* Sc<sub>3</sub>AlIn<sub>2</sub>N<sub>6</sub> (Pmm2): GGA-PBEsol (remark: doubtful: the cell and its end members may not have kept one structure) excess enthalpy over a mechanical mixture of Pmm2 ScInN<sub>2</sub> and Pmm2 ScAlN<sub>2</sub> 44.09 meV/atom